Relaxed structures from a DFT study of Ni substituting for Ti at the coherent interface of C54 TiSi2(001) with O-terminated α-quartz SiO2(0001)

They can include metastable forms and reference structures, such as a clean host or a free molecule. Learned potentials proposed many of the starting structures, and made any amorphous part.

A periodic cell (NiO36Si53Ti18, net moment 0.3 μB), relaxed in r2SCAN with the first 18 atoms held:
108
Lattice="7.1153 4.1324 0 -7.1577 4.1324 0 -1.769 0.4366 24.2586" pbc="T T T"
Si -3.811 5.605 0.044
Si -1.422 1.471 0.061
Si 0.935 5.606 0.055
Si -5.928 4.084 0.247
Si -1.172 4.086 0.249
Si 3.59 4.079 0.243
Si -2.284 0.858 21.632
Si -4.676 4.954 21.62
Si 0.068 4.98 21.626
O -5.15 3.595 22.317
O -0.385 3.609 22.315
O -2.787 7.751 22.315
O -2.396 1.996 22.814
O -4.781 6.104 22.794
O -0.05 6.122 22.802
Ti -5.499 3.092 24.097
Ti -0.74 3.095 24.093
Ti -3.137 7.232 24.092
Ti -0.16 0.691 2.197
Si -2.558 2.086 2.243
Si 2.208 2.079 2.237
Ti -2.562 4.822 2.187
Ti 2.197 4.82 2.188
Si -0.196 6.214 2.249
Si -4.933 3.399 2.275
Si -0.178 3.397 2.279
Si 4.583 3.393 2.27
Si -0.108 2.075 4.392
Si -2.563 3.43 4.354
Si 2.184 3.426 4.356
Ti -4.93 4.827 4.387
Ti -0.158 4.814 4.397
Ti 4.601 4.816 4.376
Si -2.513 6.196 4.372
Si 2.246 6.197 4.371
Si -0.217 7.567 4.368
Ti -1.353 2.743 6.516
Ti 3.433 2.776 6.494
Si 1.08 4.115 6.537
Si -3.684 4.165 6.471
Si 5.844 4.175 6.511
Si -1.377 5.513 6.506
Si 3.368 5.472 6.478
Ti 1.03 6.896 6.492
Si 1.015 1.39 6.555
Ti -3.637 2.729 8.553
Si -6.029 4.132 8.639
Si -1.279 4.157 8.62
Si -3.771 5.517 8.56
Si 1.021 5.507 8.597
Ti -1.318 6.902 8.632
Si -1.299 1.381 8.715
Si 3.475 4.155 8.659
Ti 1.049 2.773 8.812
Ni -2.653 4.745 10.294
Si -4.748 3.368 10.624
Si 0.066 6.275 10.679
Si 4.675 3.598 10.797
Si -0.292 3.9 10.844
Ti 2.234 4.864 10.798
Si -4.785 5.979 10.81
Si -2.556 1.892 10.859
Ti -7.176 4.721 10.868
Si 3.364 3.001 12.584
Si -1.643 3.185 12.554
Ti -4.982 4.224 12.815
O -6.913 4.699 12.909
O 2.441 4.371 12.989
O -2.726 4.255 13.333
O -5.191 2.69 13.865
O -0.817 2.677 13.918
O -3.058 6.735 13.996
Si -0.056 1.313 14.323
Si 2.394 5.378 14.324
Si -2.464 5.338 14.549
O 3.875 5.452 14.945
O -5.686 5.571 14.933
O -0.938 5.493 14.972
O -0.876 0.521 15.468
O 1.459 4.712 15.465
O -3.34 4.808 15.783
Si 0.024 4.937 16.159
Si 4.787 4.902 16.154
Si -4.863 5.039 16.257
O -0.509 3.539 16.74
O 4.224 3.528 16.771
O -5.419 3.64 16.778
O -2.294 1.826 17.372
O 0.025 5.958 17.406
O -4.902 6.108 17.451
Si -1.397 3.014 17.992
Si 3.309 3.062 18.029
Si 0.884 7.167 18.037
O -2.35 4.155 18.61
O 2.419 4.251 18.628
O -7.203 4.144 18.674
O -0.417 2.519 19.17
O -5.2 2.569 19.183
O -2.88 6.621 19.176
Si -7.061 5.276 19.831
Si -2.301 5.254 19.804
Si 2.466 5.332 19.831
O -5.541 5.431 20.332
O -0.795 5.456 20.335
O -3.139 1.366 20.352
O -3.166 4.801 21.081
O -7.922 4.867 21.122
O 1.585 4.866 21.092

A periodic cell (NiO36Si53Ti18, net moment 0.1 μB), relaxed in r2SCAN with the first 18 atoms held:
108
Lattice="7.1153 4.1324 0 -7.1577 4.1324 0 -1.769 0.4366 24.2586" pbc="T T T"
Si -3.811 5.605 0.044
Si -1.422 1.471 0.061
Si 0.935 5.606 0.055
Si -5.928 4.084 0.247
Si -1.172 4.086 0.249
Si 3.59 4.079 0.243
Si -2.284 0.858 21.632
Si -4.676 4.954 21.62
Si 0.068 4.98 21.626
O -5.15 3.595 22.317
O -0.385 3.609 22.315
O -2.787 7.751 22.315
O -2.396 1.996 22.814
O -4.781 6.104 22.794
O -0.05 6.122 22.802
Ti -5.499 3.092 24.097
Ti -0.74 3.095 24.093
Ti -3.137 7.232 24.092
Ti -0.157 0.716 2.203
Si 2.207 2.108 2.249
Ti -2.557 4.847 2.205
Ti 2.202 4.845 2.199
Si -0.195 6.242 2.249
Si -2.551 2.115 2.254
Si -4.932 3.423 2.283
Si -0.174 3.422 2.284
Si 4.582 3.419 2.282
Si -0.129 2.111 4.394
Si -2.585 3.464 4.385
Si 2.174 3.459 4.376
Ti -4.937 4.853 4.397
Ti -0.178 4.857 4.396
Ti 4.578 4.854 4.392
Si -2.527 6.235 4.399
Si 2.234 6.236 4.386
Si -0.235 7.597 4.37
Si 0.999 1.418 6.527
Ti -1.342 2.809 6.54
Ti 3.405 2.822 6.538
Si -3.7 4.226 6.525
Si 1.065 4.214 6.515
Si 5.822 4.223 6.514
Si -1.394 5.544 6.525
Si 3.366 5.558 6.522
Ti 1.01 6.949 6.504
Si -6.104 4.201 8.639
Si 1.031 5.598 8.634
Ti -1.382 6.963 8.643
Si -1.324 1.445 8.701
Ti -3.679 2.826 8.654
Ti 1.051 2.825 8.668
Si -1.313 4.206 8.673
Si 3.409 4.229 8.676
Si -3.768 5.597 8.692
Si -4.903 3.599 10.672
Si 4.621 3.629 10.732
Si -0.121 6.194 10.682
Si -2.534 2.016 10.831
Si 2.166 1.992 10.84
Si -0.08 3.627 10.754
Ti -2.514 4.911 10.81
Ti 2.194 5.018 10.909
Ti -0.108 0.661 10.96
Ni 0.987 7.097 12.322
Si -1.4 3.068 12.525
Si 3.308 3.057 12.514
O -7.222 4.516 12.91
O -2.286 4.444 12.972
O 2.466 4.428 13.001
O -3.141 6.684 13.891
O 1.792 6.801 13.948
O -0.775 2.602 13.956
Si -0.061 1.173 14.329
Si -2.435 5.314 14.38
Si 2.353 5.4 14.381
O -5.735 5.528 14.916
O -0.973 5.531 14.985
O 3.844 5.459 14.986
O -0.904 0.464 15.508
O -3.359 4.615 15.488
O 1.427 4.639 15.48
Si -4.826 4.912 16.113
Si -0.014 4.919 16.148
Si 4.764 4.875 16.172
O -5.374 3.542 16.733
O -0.581 3.528 16.721
O 4.207 3.488 16.752
O -2.314 1.773 17.414
O -4.779 5.949 17.355
O 0.01 5.926 17.41
Si -1.415 2.98 17.99
Si -3.85 7.102 17.991
Si 0.912 7.123 18.001
O -2.365 4.107 18.638
O 2.39 4.128 18.634
O -7.15 4.113 18.663
O -0.401 2.493 19.147
O 1.932 6.622 19.146
O -2.872 6.585 19.163
Si -2.302 5.227 19.805
Si -7.051 5.251 19.812
Si 2.461 5.251 19.802
O -5.538 5.423 20.335
O -0.799 5.444 20.341
O 3.964 5.449 20.346
O -3.161 4.8 21.101
O 1.582 4.845 21.092
O -7.924 4.865 21.111

A periodic cell (NiO36Si53Ti18), relaxed in r2SCAN with the first 18 atoms held:
108
Lattice="7.1153 4.1324 0 -7.1577 4.1324 0 -1.769 0.4366 24.2586" pbc="T T T"
Si -3.811 5.605 0.044
Si -1.422 1.471 0.061
Si 0.935 5.606 0.055
Si -5.928 4.084 0.247
Si -1.172 4.086 0.249
Si 3.59 4.079 0.243
Si -2.284 0.858 21.632
Si -4.676 4.954 21.62
Si 0.068 4.98 21.626
O -5.15 3.595 22.317
O -0.385 3.609 22.315
O -2.787 7.751 22.315
O -2.396 1.996 22.814
O -4.781 6.104 22.794
O -0.05 6.122 22.802
Ti -5.499 3.092 24.097
Ti -0.74 3.095 24.093
Ti -3.137 7.232 24.092
Ti -0.176 0.669 2.197
Si 2.194 2.058 2.244
Ti -2.574 4.799 2.196
Ti 2.183 4.798 2.188
Si -0.209 6.196 2.248
Si -2.569 2.064 2.25
Si -4.948 3.375 2.276
Si -0.191 3.372 2.277
Si 4.565 3.37 2.275
Si -0.135 2.049 4.395
Si -2.587 3.403 4.374
Si 2.166 3.4 4.361
Ti -4.945 4.796 4.394
Ti -0.182 4.792 4.388
Ti 4.574 4.794 4.384
Si -2.529 6.173 4.389
Si 2.229 6.172 4.377
Si -0.243 7.539 4.364
Si 0.986 1.331 6.535
Ti -1.368 2.712 6.54
Ti 3.389 2.718 6.509
Si -3.715 4.122 6.508
Si 1.066 4.111 6.509
Si 5.802 4.133 6.51
Si -1.404 5.441 6.513
Si 3.331 5.449 6.514
Ti 0.996 6.867 6.49
Ti -3.664 2.712 8.627
Si 3.502 4.109 8.648
Si -3.77 5.475 8.644
Si 0.893 5.484 8.579
Ti -1.398 6.848 8.615
Si -1.354 1.311 8.726
Ti 1.022 2.726 8.69
Si -6.105 4.093 8.655
Si -1.309 4.095 8.701
Ni 2.183 4.887 10.313
Si -4.997 3.177 10.7
Si -0.016 3.709 10.837
Ti -2.653 4.688 10.759
Si -4.976 5.981 10.792
Si -0.19 6.179 10.779
Si -2.398 7.538 10.817
Si -2.654 1.815 10.856
Ti -7.22 4.698 10.944
Si -1.48 3.029 12.489
Si 3.197 3.129 12.537
Ti -4.968 4.389 12.776
O -6.938 4.665 12.964
O -2.538 4.341 13.051
O 2.416 4.424 13.145
O -5.023 2.83 13.84
O -3.122 6.701 13.861
O -0.824 2.653 13.962
Si -0.042 1.292 14.375
Si -2.425 5.351 14.387
Si 2.443 5.502 14.368
O -0.935 5.542 14.911
O -5.671 5.588 14.941
O 3.925 5.523 15.003
O -0.845 0.517 15.533
O 1.477 4.922 15.537
O -3.314 4.728 15.579
Si 0.003 5.04 16.148
Si 4.816 4.938 16.199
Si -4.784 5 16.198
O -0.493 3.622 16.733
O -5.354 3.621 16.765
O 4.25 3.556 16.786
O -2.24 1.855 17.418
O -4.779 6.051 17.411
O -0.062 6.065 17.393
Si -1.359 3.075 17.993
Si 3.337 3.063 18.028
Si 0.891 7.206 18.017
O -7.157 4.223 18.643
O -2.34 4.2 18.598
O 2.406 4.228 18.62
O -0.378 2.59 19.18
O -2.867 6.659 19.207
O 1.89 6.683 19.17
Si -7.049 5.327 19.825
Si -2.299 5.278 19.811
Si 2.455 5.318 19.819
O -5.534 5.456 20.341
O -0.795 5.471 20.344
O -3.154 1.36 20.356
O -3.167 4.798 21.078
O -7.928 4.889 21.098
O 1.581 4.857 21.087

A periodic cell (NiO36Si53Ti18, net moment 0.8 μB), relaxed in r2SCAN with the first 18 atoms held:
108
Lattice="7.1153 4.1324 0 -7.1577 4.1324 0 -1.769 0.4366 24.2586" pbc="T T T"
Si -3.811 5.605 0.044
Si -1.422 1.471 0.061
Si 0.935 5.606 0.055
Si -5.928 4.084 0.247
Si -1.172 4.086 0.249
Si 3.59 4.079 0.243
Si -2.284 0.858 21.632
Si -4.676 4.954 21.62
Si 0.068 4.98 21.626
O -5.15 3.595 22.317
O -0.385 3.609 22.315
O -2.787 7.751 22.315
O -2.396 1.996 22.814
O -4.781 6.104 22.794
O -0.05 6.122 22.802
Ti -5.499 3.092 24.097
Ti -0.74 3.095 24.093
Ti -3.137 7.232 24.092
Ti -0.151 0.704 2.19
Si -2.544 2.1 2.242
Si 2.215 2.095 2.239
Ti -2.553 4.835 2.194
Ti 2.208 4.83 2.189
Si -0.188 6.227 2.243
Si -4.923 3.408 2.271
Si -0.163 3.411 2.273
Si 4.591 3.406 2.273
Si -0.091 2.088 4.373
Si -2.553 3.446 4.365
Si 2.212 3.441 4.367
Ti -4.899 4.835 4.379
Ti -0.136 4.834 4.388
Ti 4.62 4.834 4.377
Si -2.492 6.213 4.383
Si 2.277 6.213 4.364
Si -0.192 7.583 4.352
Si 1.031 1.406 6.504
Ti -1.306 2.785 6.505
Ti 3.449 2.787 6.522
Si -3.653 4.212 6.504
Si 1.106 4.173 6.519
Si 5.869 4.176 6.496
Si -1.355 5.517 6.506
Si 3.397 5.507 6.495
Ti 1.052 6.904 6.465
Si -5.914 4.166 8.542
Si -1.31 1.417 8.645
Ti -3.575 2.783 8.598
Si 1.091 5.577 8.632
Ti -1.324 6.91 8.618
Ti 1.112 2.795 8.684
Si -1.249 4.176 8.659
Si 3.506 4.191 8.662
Si -3.75 5.574 8.721
Ni -7.2 4.694 10.299
Si -4.67 3.411 10.625
Si 4.768 3.637 10.733
Si -2.464 1.967 10.841
Si -0.007 3.857 10.77
Ti 2.302 4.928 10.815
Ti -2.426 4.986 10.78
Si -0.012 6.313 10.793
Si 1.934 1.786 10.973
Si 3.299 2.972 12.436
Si -1.281 3.087 12.521
Ti -6.125 3.599 12.6
O -2.251 4.418 12.954
O 2.485 4.368 12.973
O -7.61 4.325 13.396
O 1.876 6.727 13.841
O -3.172 6.645 13.852
O -0.703 2.671 13.993
Si -2.43 5.301 14.344
Si 2.386 5.298 14.343
Si -0.164 1.251 14.569
O -5.742 5.479 14.935
O 3.846 5.43 15.004
O -0.99 5.566 14.993
O 1.393 4.647 15.445
O -3.356 4.599 15.461
O -0.891 0.756 15.907
Si -4.798 4.905 16.135
Si -0.041 4.926 16.148
Si 4.674 4.981 16.318
O -5.36 3.53 16.734
O -0.632 3.546 16.73
O 4.176 3.55 16.825
O -4.75 5.94 17.376
O 0.022 5.93 17.407
O -2.541 1.927 17.509
Si -1.478 3.036 18.02
Si -3.877 7.12 18.044
Si 0.916 7.128 18.009
O -2.363 4.215 18.647
O -7.147 4.118 18.665
O 2.329 4.132 18.656
O -0.449 2.487 19.133
O 1.928 6.636 19.161
O -2.895 6.654 19.231
Si -7.058 5.26 19.811
Si -2.301 5.293 19.844
Si 2.452 5.263 19.817
O -5.541 5.435 20.33
O 3.962 5.446 20.343
O -0.788 5.482 20.348
O -3.154 4.814 21.119
O 1.585 4.849 21.107
O -7.925 4.869 21.108

A periodic cell (NiO36Si53Ti18), relaxed in r2SCAN with the first 18 atoms held:
108
Lattice="7.1153 4.1324 0 -7.1577 4.1324 0 -1.769 0.4366 24.2586" pbc="T T T"
Si -3.811 5.605 0.044
Si -1.422 1.471 0.061
Si 0.935 5.606 0.055
Si -5.928 4.084 0.247
Si -1.172 4.086 0.249
Si 3.59 4.079 0.243
Si -2.284 0.858 21.632
Si -4.676 4.954 21.62
Si 0.068 4.98 21.626
O -5.15 3.595 22.317
O -0.385 3.609 22.315
O -2.787 7.751 22.315
O -2.396 1.996 22.814
O -4.781 6.104 22.794
O -0.05 6.122 22.802
Ti -5.499 3.092 24.097
Ti -0.74 3.095 24.093
Ti -3.137 7.232 24.092
Ti -0.179 0.664 2.197
Si 2.193 2.056 2.243
Ti -2.581 4.797 2.201
Ti 2.177 4.798 2.19
Si -2.574 2.056 2.253
Si -4.957 3.373 2.28
Si -0.197 3.377 2.281
Si 4.563 3.372 2.279
Si -0.208 6.188 2.257
Si -0.134 2.052 4.39
Si -2.6 3.396 4.37
Si 2.137 3.398 4.368
Ti -4.947 4.803 4.399
Ti -0.201 4.781 4.416
Ti 4.561 4.788 4.404
Si -2.542 6.173 4.388
Si 2.209 6.172 4.382
Si -0.246 7.535 4.369
Si 0.947 1.314 6.524
Ti -1.387 2.694 6.527
Ti 3.378 2.737 6.511
Si -3.738 4.13 6.51
Si 5.815 4.127 6.527
Si 3.301 5.445 6.509
Si -1.409 5.457 6.534
Ti 0.983 6.863 6.521
Si 1.046 4.094 6.561
Ni 0.97 2.617 8.497
Ti -3.679 2.72 8.634
Si 3.454 4.165 8.647
Si -3.769 5.474 8.618
Si 1.053 5.535 8.621
Si -1.429 1.261 8.674
Si -6.179 4.081 8.653
Si -1.369 4.097 8.662
Ti -1.406 6.835 8.688
Si -5.006 3.338 10.634
Si 2.048 2.047 10.681
Si -0.097 3.4 10.694
Ti -2.64 4.769 10.744
Si -0.079 5.965 10.686
Si -2.567 1.852 10.843
Si 4.456 3.41 10.76
Ti -7.276 4.716 10.923
Ti 2.156 4.745 10.874
Si -1.564 3.092 12.502
Si 3.165 2.883 12.661
Ti -4.988 4.472 12.737
O -6.98 4.65 12.929
O 2.424 4.419 12.997
O -2.547 4.424 13.096
O -4.996 2.833 13.752
O -0.791 2.691 13.907
O -2.919 6.894 13.945
Si -0.062 1.3 14.335
Si 2.45 5.506 14.279
Si -2.394 5.445 14.423
O -0.892 5.538 14.932
O 3.925 5.506 14.924
O -5.697 5.58 14.923
O 1.505 4.872 15.439
O -0.86 0.541 15.504
O -3.317 4.818 15.586
Si 0.061 5.008 16.131
Si 4.794 4.947 16.154
Si -4.799 5.033 16.189
O -0.448 3.598 16.722
O -5.329 3.637 16.756
O 4.235 3.58 16.779
O -2.268 1.889 17.355
O 0.03 6.025 17.382
O -4.815 6.087 17.399
Si -1.354 3.069 17.964
Si 3.327 3.076 18.02
Si 0.928 7.205 18.009
O -7.15 4.198 18.634
O -2.318 4.208 18.573
O 2.403 4.242 18.622
O -5.19 2.574 19.173
O -0.399 2.558 19.159
O -2.871 6.654 19.186
Si -7.053 5.307 19.816
Si -2.297 5.276 19.797
Si 2.461 5.33 19.822
O -5.542 5.453 20.342
O -0.797 5.47 20.343
O -3.147 1.36 20.354
O -3.172 4.797 21.059
O -7.93 4.875 21.091
O 1.582 4.868 21.086

A periodic cell (NiO36Si53Ti18, net moment 0.8 μB), relaxed in r2SCAN with the first 18 atoms held:
108
Lattice="7.1153 4.1324 0 -7.1577 4.1324 0 -1.769 0.4366 24.2586" pbc="T T T"
Si -3.811 5.605 0.044
Si -1.422 1.471 0.061
Si 0.935 5.606 0.055
Si -5.928 4.084 0.247
Si -1.172 4.086 0.249
Si 3.59 4.079 0.243
Si -2.284 0.858 21.632
Si -4.676 4.954 21.62
Si 0.068 4.98 21.626
O -5.15 3.595 22.317
O -0.385 3.609 22.315
O -2.787 7.751 22.315
O -2.396 1.996 22.814
O -4.781 6.104 22.794
O -0.05 6.122 22.802
Ti -5.499 3.092 24.097
Ti -0.74 3.095 24.093
Ti -3.137 7.232 24.092
Ti -0.18 0.675 2.203
Ti -2.582 4.809 2.2
Ti 2.177 4.804 2.193
Si -2.566 2.067 2.254
Si 2.191 2.064 2.252
Si -4.956 3.385 2.279
Si -0.193 3.388 2.284
Si 4.556 3.38 2.286
Si -0.215 6.199 2.253
Si -0.163 2.061 4.386
Si -2.626 3.412 4.386
Si 2.158 3.411 4.367
Ti -4.966 4.794 4.407
Ti -0.206 4.811 4.41
Ti 4.557 4.815 4.411
Si -2.558 6.185 4.403
Si 2.221 6.192 4.383
Si -0.266 7.548 4.367
Si 0.973 1.347 6.51
Ti -1.383 2.741 6.53
Si 1.052 4.139 6.506
Si 5.764 4.143 6.534
Si -1.458 5.459 6.533
Si 3.287 5.478 6.543
Ti 0.963 6.862 6.495
Ti 3.359 2.736 6.551
Si -3.721 4.137 6.564
Ni -3.614 2.693 8.503
Ti 0.932 2.74 8.649
Si -6.242 4.152 8.595
Si 0.871 5.432 8.603
Si -1.405 1.354 8.708
Si 3.35 4.118 8.669
Si -1.381 4.152 8.673
Si -3.8 5.566 8.697
Ti -1.419 6.884 8.675
Si -4.848 3.317 10.47
Si -0.037 6.151 10.708
Si -2.692 1.966 10.836
Si 2.105 2.006 10.768
Si 4.558 3.544 10.759
Si -0.195 3.624 10.766
Ti -2.617 4.872 10.8
Ti -7.242 4.729 10.866
Ti 2.166 4.802 10.905
Si -1.505 3.019 12.524
Si 3.248 2.924 12.574
Ti -4.932 4.427 12.69
O -6.936 4.62 12.902
O 2.46 4.402 13.007
O -2.49 4.369 13.067
O -4.959 2.799 13.73
O -2.982 6.796 13.935
O -0.757 2.644 13.955
Si -0.012 1.245 14.32
Si 2.49 5.487 14.285
Si -2.37 5.379 14.407
O -5.631 5.52 14.877
O -0.869 5.522 14.905
O 3.97 5.469 14.917
O 1.534 4.875 15.448
O -0.808 0.489 15.497
O -3.268 4.742 15.583
Si 4.847 4.922 16.148
Si 0.081 5.009 16.121
Si -4.754 4.996 16.169
O -0.423 3.604 16.724
O -5.304 3.619 16.758
O 4.275 3.564 16.779
O -2.223 1.874 17.338
O 0.026 6.035 17.363
O -4.782 6.076 17.357
Si -1.333 3.066 17.958
Si 3.345 3.064 18.005
Si 0.934 7.2 18.003
O -7.138 4.198 18.628
O -2.311 4.192 18.571
O 2.416 4.227 18.609
O -5.194 2.555 19.169
O -0.383 2.56 19.159
O -2.871 6.637 19.182
Si -7.048 5.304 19.814
Si -2.295 5.262 19.794
Si 2.462 5.312 19.814
O -5.538 5.45 20.34
O -0.797 5.465 20.342
O -3.149 1.352 20.352
O -3.172 4.789 21.059
O -7.93 4.875 21.088
O 1.579 4.856 21.079

A slab (NiO36Si53Ti18), relaxed in r2SCAN with the first 18 atoms held:
108
Lattice="7.1153 4.1324 0 -7.1577 4.1324 0 0 0 37.04" pbc="T T F"
Si -4.676 4.954 15.169
Si 0.068 4.98 15.175
Si 4.831 4.99 15.181
O -5.15 3.595 15.866
O -0.385 3.609 15.864
O 4.371 3.619 15.863
O 2.377 1.972 16.343
O -2.396 1.996 16.363
O -0.05 6.122 16.351
Ti -0.74 3.095 17.642
Ti 4.021 3.1 17.641
Ti 1.616 7.224 17.646
Si -3.191 1.908 17.869
Si 1.578 1.91 17.852
Si -0.834 6.043 17.862
Si -0.539 0.388 18.054
Si -2.941 4.523 18.057
Si 1.821 4.516 18.051
O -0.461 1.628 6.484
O -2.864 5.768 6.49
O 1.91 5.766 6.485
O -0.682 2.888 7.469
O 4.079 2.896 7.476
O 1.687 7.027 7.468
Si -0.056 1.503 8.044
Si -2.457 5.641 8.049
Si 2.308 5.641 8.046
O 1.452 1.463 8.555
O -0.948 5.593 8.555
O 3.814 5.598 8.563
O -0.906 0.631 9.104
O -3.309 4.773 9.111
O 1.452 4.772 9.104
Si -4.787 4.984 9.724
Si -0.024 4.98 9.719
Si 4.736 4.978 9.725
O -5.323 3.572 10.291
O -0.554 3.564 10.284
O 4.197 3.566 10.293
O -2.347 1.847 10.997
O 2.394 1.857 10.994
O 0 5.983 10.992
Si -1.417 3.038 11.55
Si 3.328 3.041 11.556
Si 0.926 7.173 11.554
O 0.027 0.053 12.186
O -2.357 4.188 12.173
O 2.397 4.193 12.188
O -0.421 2.545 12.726
O 4.318 2.538 12.731
O 1.922 6.678 12.727
Si 0.103 1.162 13.361
Si -2.299 5.289 13.355
Si 2.457 5.301 13.364
O 1.61 1.321 13.903
O -0.797 5.472 13.904
O 3.959 5.484 13.915
O -3.164 4.827 14.638
O 1.583 4.858 14.649
O -0.771 0.734 14.65
Ti -4.344 5.243 20.007
Ti 0.414 5.242 20.004
Ti 5.174 5.243 20.008
Si -4.336 2.507 20.064
Si 0.425 2.505 20.056
Si -1.962 3.816 20.087
Si 2.796 3.818 20.088
Si -1.978 6.639 20.061
Si 0.396 7.95 20.088
Ti 0.435 1.108 22.206
Si -1.912 2.488 22.199
Si 2.846 2.487 22.2
Si -4.371 3.85 22.181
Si 0.385 3.848 22.177
Si 5.143 3.85 22.18
Ti -1.964 5.238 22.206
Ti 2.793 5.239 22.207
Si 0.446 6.617 22.199
Si -0.797 1.779 24.332
Ti -3.148 3.172 24.325
Ti 1.612 3.166 24.324
Si -5.497 4.563 24.33
Si -0.733 4.561 24.327
Si 4.026 4.575 24.332
Si -3.192 5.91 24.334
Si 1.559 5.898 24.336
Ti -0.789 7.301 24.319
Si -0.715 0.423 26.457
Si 1.637 1.78 26.475
Ti -0.763 3.171 26.477
Ti 4.001 3.182 26.473
Si 1.624 4.525 26.475
Si -3.161 4.56 26.475
Si -0.811 5.916 26.458
Si 3.966 5.947 26.476
Ti 1.589 7.291 26.473
Ti -1.961 1.159 28.64
Si 0.435 2.18 28.56
Si 2.773 3.937 28.584
Si -1.96 4.161 28.562
Ti 0.437 5.18 28.64
Si 2.818 6.536 28.581
Si -1.848 6.651 28.579
Si 0.279 7.953 28.579
Ti -4.342 5.234 28.724
Ni -0.763 3.169 30.152
Si 1.551 3.138 30.412
Si -3.077 3.201 30.412

A slab (NiO36Si53Ti18), relaxed in r2SCAN with the first 18 atoms held:
108
Lattice="7.1153 4.1324 0 -7.1577 4.1324 0 0 0 37.04" pbc="T T F"
Si -4.676 4.954 15.169
Si 0.068 4.98 15.175
Si 4.831 4.99 15.181
O -5.15 3.595 15.866
O -0.385 3.609 15.864
O 4.371 3.619 15.863
O 2.377 1.972 16.343
O -2.396 1.996 16.363
O -0.05 6.122 16.351
Ti -0.74 3.095 17.642
Ti 4.021 3.1 17.641
Ti 1.616 7.224 17.646
Si -3.191 1.908 17.869
Si 1.578 1.91 17.852
Si -0.834 6.043 17.862
Si -0.539 0.388 18.054
Si -2.941 4.523 18.057
Si 1.821 4.516 18.051
O -0.459 1.626 6.484
O -2.863 5.768 6.49
O 1.909 5.77 6.486
O -0.681 2.888 7.467
O 4.081 2.897 7.475
O 1.687 7.03 7.471
Si -0.055 1.503 8.044
Si -2.456 5.641 8.049
Si 2.309 5.642 8.046
O 1.453 1.465 8.556
O -0.946 5.593 8.555
O 3.815 5.597 8.562
O -0.905 0.632 9.105
O -3.308 4.775 9.112
O 1.454 4.773 9.104
Si -4.786 4.985 9.725
Si -0.023 4.981 9.72
Si 4.736 4.978 9.725
O -5.322 3.573 10.291
O -0.553 3.565 10.284
O 4.198 3.567 10.293
O -2.348 1.848 10.997
O 2.395 1.858 10.995
O 0.001 5.983 10.992
Si -1.417 3.039 11.55
Si 3.329 3.042 11.557
Si 0.927 7.174 11.554
O 0.027 0.054 12.185
O -2.356 4.189 12.172
O 2.397 4.194 12.187
O -0.422 2.546 12.726
O 4.318 2.539 12.733
O 1.922 6.68 12.729
Si 0.103 1.162 13.361
Si -2.299 5.29 13.354
Si 2.457 5.301 13.364
O 1.61 1.321 13.904
O -0.797 5.472 13.904
O 3.959 5.484 13.915
O -0.771 0.734 14.65
O -3.164 4.827 14.638
O 1.583 4.858 14.648
Ti -4.343 5.244 20.007
Ti 0.414 5.243 20.004
Ti 5.174 5.243 20.009
Si -4.337 2.508 20.064
Si 0.424 2.506 20.055
Si -1.963 3.814 20.087
Si 2.795 3.819 20.09
Si -1.978 6.643 20.061
Si 0.396 7.949 20.087
Ti 0.437 1.107 22.202
Si -1.91 2.486 22.2
Si 2.846 2.488 22.202
Si -4.375 3.85 22.182
Si 0.39 3.849 22.174
Si 5.144 3.85 22.182
Ti -1.969 5.239 22.201
Ti 2.793 5.241 22.209
Si 0.442 6.619 22.204
Si -0.797 1.756 24.325
Ti -3.149 3.172 24.325
Ti 1.607 3.163 24.329
Si -5.493 4.575 24.336
Si -0.737 4.569 24.306
Si 4.021 4.566 24.332
Si -3.196 5.899 24.336
Si 1.56 5.908 24.34
Ti -0.79 7.309 24.334
Ti -0.794 3.168 26.433
Si -0.807 5.9 26.442
Si 1.616 1.776 26.496
Ti 3.995 3.165 26.464
Si 1.644 4.533 26.476
Si 6.391 4.548 26.511
Si -3.151 4.55 26.498
Si 3.948 5.927 26.48
Ti 1.574 7.311 26.482
Si 0.398 2.598 28.491
Si -1.866 6.537 28.549
Si -1.935 3.972 28.581
Si 2.831 3.956 28.608
Ti 0.431 5.201 28.631
Si 2.755 6.521 28.569
Ti -1.944 1.191 28.659
Ti -4.355 5.212 28.713
Si 0.235 7.857 28.687
Ni 0.648 1.214 30.132
Si -3.12 3.131 30.367
Si 1.531 3.313 30.433
